DFT results

At the WC level, the Ge₂Si(001) surface [C2] (12.1 Å slab, dangling bonds saturated with H) shows an electron affinity of 3.73 eV.
According to DFT (PBEsol), Ta substituting for Ti in TiMo2Si2C5 [R3m] (1 in 4) has a substitution energy of 0.40 eV.
According to GAM, S-site Se (6-fold site) in Ta₃S₄ [P6₃/m] (1 out of 16) has a substitution energy of 0.87 eV.
According to hybrid DFT (HSE06), the Y₆Rh₅Ga(001) surface [Immm] (14.5-Å-thick slab) (remark: doubtful) has a density of states within about 0.2 eV of the Fermi level of 0.552 states/eV per atom.
At the PET-OMat-S (machine-learned potential) level, Zr-site Hf in ZrRh₃Zn₂ [P3̄m1] (1 out of 6) shows a substitution energy of -0.25 eV.
According to SCAN+rVV10, the InB₂P₂As(112̄0) surface [P3m1] (7.0-Å-thick slab) has an electron affinity of 4.52 eV.
According to DFT (PBEsol), Br-site Te (site 2 of 2) in Tl₂InBiBr₆ [R3] (1 out of 18) has a calculated widest gap near the Fermi level of 0.607 eV and a calculated gap between filled and empty levels of 0.000 eV.
According to MACE-MPA-0 (machine-learned potential), TiVGe [P4/nmm] has a lowest optical phonon at the zone centre (negative if imaginary) of 118.6 cm⁻¹.
According to hybrid DFT (HSE06), the neutral Ga vacancy in Sc₅Ga₂Te [Fmmm] (calculated in a cell of 32 atoms) has a density of states within about 0.4 eV of the Fermi level of 0.825 states/eV per atom.
At the WC level, the neutral Se vacancy (site 3 of 3) in a sheet of Hf₂Pt₂S₃Se₅ (36-atom simulation cell, with respect to the elemental phases) (remark: doubtful: it includes the strain energy of another functional's geometry) shows a defect formation energy of 1.53 eV.
At the DFT (r2SCAN) level, the TaW₂Mo(110) surface [F4̄3m] (6.7-Å-thick slab) shows a work function of 4.77 eV.
At the rMGGAC level, Sn-site Bi in 1T-SnS₂ (1 out of 9) (remark: doubtful) shows a net spin moment of the cell of 0.926 μB.
At the r2SCAN+D3(BJ)-ATM level, O-site H in delafossite CuAlO₂ [R3̄m] (1 out of 14) shows a net spin moment of the cell of 1 μB and a largest spin moment on one atom of 0.185 μB.
According to DFT (PBEsol), the (100) surface of Zr3CP [Cmcm] (6.9 Å film) has a surface energy of 2.68 J/m2.
At the PET-MAD-S 1.6 (machine-learned potential) level, Ta4Pd [Fmmm] shows a volume of 17.3 Å³/atom.
According to PET-OMAD-S (machine-learned potential), CaMgAu₂ [R3̄m] has an energy of formation of -0.65 eV/atom.
At the N12 level, K₂MnI₅Cl [I4mm] shows a volume of 37.1 Å³/atom.
According to DFT (r2SCAN), the (010) surface of PtPdTe2Se2 [Pc] (13.0 Å film) has a calculated band gap of 0.00 eV.
According to DFT (PBEsol), LuScMn₃FeC₄ [C2] has a density of states within about 0.4 eV of the Fermi level of 0.610 states/eV per atom and an energy of mixing from LuScMn4C4 and LuScFe4C4 in the F222 structure of -5.262 meV/atom.
According to r2SCAN+rVV10, the neutral O vacancy (next to 1 Ta and 1 Ti) in K₃TiTa₂O₉ [P3̄m1] (calculated in a cell of 30 atoms) has a density of states within about 0.4 eV of the Fermi level of 0.000 states/eV per atom.
According to PBEsol+U+SOC, F-site O (site 2 of 2) in LiVF₆ [C2/m] (16.7% O doping) has a calculated widest gap near the Fermi level of 1.666 eV and a calculated gap between filled and empty levels of 1.113 eV.
At the DFT (PBEsol) level, a neutral interstitial B atom in HfRhAs [Pnma] (24-atom simulation cell, with respect to the elemental phases) shows a defect formation energy of 2.64 eV.
At the LC-ωPBE level, Sn substituting for Bi in Cs2LiBi [Cmcm] (1 in 8) (remark: doubtful: the step to a band edge, which was taken from another method's bands, may not hold here) shows a calculated widest gap near the Fermi level of 4.745 eV and a calculated gap between filled and empty levels of 4.745 eV.
At the PET-OMat-S (machine-learned potential) level, Fe₄CoNi₁₁ [P4/mmm] shows a shear modulus (Hill average) of 95.16 GPa, a Young's modulus (Hill average) of 238.8 GPa, an elastic constant C11 of 234.9 GPa, an elastic constant C12 of 130.7 GPa, an elastic constant C13 of 121.4 GPa and an elastic constant C33 of 243.0 GPa.
According to vdW-DF2, the CsCu₅Se₃(100) surface [Pmma] (19.8-Å-thick slab) (remark: doubtful: it includes the strain energy of another functional's geometry) has a surface energy of 0.36 J/m2.
According to EV93, Y5Bi4Te [I4/m] (remark: doubtful) has a density of states within about 0.4 eV of the Fermi level of 0.304 states/eV per atom.
According to DFT (r2SCAN), Ga-site Ge in Zr₅Ga₂C₃ [C2/m] (1 out of 6) has a density of states within about 0.4 eV of the Fermi level of 0.276 states/eV per atom.
At the DFT-LDA level, the U₂RuC₂(001) surface [I4/mmm] (18.5-Å-thick slab) shows a density of states within about 0.2 eV of the Fermi level of 1.602 states/eV per atom, a spin polarisation near the Fermi level of 21.80 % and a largest spin moment on one atom of 0.596 μB.
According to r2SCAN+SOC, Sr₄Cu₂Al₃ [C2/m] has a density of states within about 0.2 eV of the Fermi level of 0.620 states/eV per atom.
According to vdW-DF-cx, a neutral Al vacancy (site 3 of 3) in Al3B5N5P3 [Cm] (32-atom cell) (remark: doubtful: the moment doesn't fit the electron count, so bands are partly filled on this k-mesh) has a net spin moment of the cell of 0.836 μB and a largest spin moment on one atom of 0.111 μB.
According to DFT (r2SCAN), a neutral Ga-on-Pd antisite in PdGa5 [I4/mcm] (24-atom cell) has a mean outward shift of the defect site's first shell of neighbours of 0.054 Å and a largest shift of a host atom of 0.070 Å.
At the SevenNet-l3i5 (machine-learned potential) level, Hf4NbN5 [I4/m] shows an elastic constant C44 of 79.83 GPa, a Poisson's ratio (Hill average) of 0.333, a longitudinal speed of sound in a polycrystal of 5.776 km/s, a transverse speed of sound in a polycrystal of 2.892 km/s and an elastic Debye temperature of 427.3 K.